interstitial S in the amorphous film of an a-Ti0.50Si0.50/Si contact (site 1, 1 Ti and 5 Si neighbors, wide sample 4)
functional: r2SCAN
volume added by the dopant: 5.47 Å³
energy left once the dopant is taken out: 0.00089 eV
volume change left once the dopant is taken out, in size: 0.33 Å³

As for Si in plane 2 (site 2, with 1 Ti and 4 Si as neighbours) at a contact of amorphous Ti0.50Si0.50 on Si, sample 26
functional: r2SCAN
volume added by the dopant: 4.13 Å³
energy left once the dopant is taken out: 0.0014 eV
volume change left once the dopant is taken out, in size: 0.10 Å³

B substituting for Si in plane 5 (site 4, 4 Si neighbors) at the a-Ti0.33Si0.67/Si interface, sample 4
functional: r2SCAN
volume added by the dopant: -9.28 Å³
energy left once the dopant is taken out: 0.0021 eV
volume change left once the dopant is taken out, in size: 0.070 Å³

In substituting for Si in plane 3 (site 1, 4 Si neighbors) at the a-Ti0.50Si0.50/Si interface, sample 7
functional: r2SCAN
volume added by the dopant: 7.93 Å³
energy left once the dopant is taken out: 0.00055 eV
volume change left once the dopant is taken out, in size: 0.13 Å³

Ga substituting for Ge in plane 3 (site 3, 2 Ge and 2 Si neighbors) at the a-Ti0.50(Si,Ge)0.50/Si0.5Ge0.5 interface, sample 10
functional: r2SCAN
volume added by the dopant: -3.86 Å³
energy left once the dopant is taken out: 2e-05 eV
volume change left once the dopant is taken out, in size: 0.072 Å³

Ga substituting for Si in plane 3 (site 2, 4 Si neighbors) at the a-Ti0.50Si0.50/Si interface, sample 22
functional: r2SCAN
volume added by the dopant: 1.49 Å³
energy left once the dopant is taken out: 0.00075 eV
volume change left once the dopant is taken out, in size: 0.054 Å³

Si-site Al at the junction of amorphous Ti0.50Si0.50 with Si (sample no. 1, layer 3, site no. 4, local environment: 1 Ti, 4 Si)
functional: r2SCAN
volume added by the dopant: 2.62 Å³
energy left once the dopant is taken out: 4e-05 eV
volume change left once the dopant is taken out, in size: 0.050 Å³